Crystal  Symmetry  measured  Method  Result
cubic perovskite barium zirconate  -  static permittivity 39  r2SCAN+D4  low-frequency dielectric constant 53
trichromium silicide  Pm-3n  -  HSE06+D3  bulk elastic modulus 110 GPa